orthorhombic UBN in Cmcm
functional: PBEsol
average DOS within approximately ±0.2 eV of the Fermi level: 1.170 states/eV per atom

tetragonal RhAu8 in I4/mmm, (001) surface plane, 6.1 Å slab
functional: HSE06
work function φ: 5.2 eV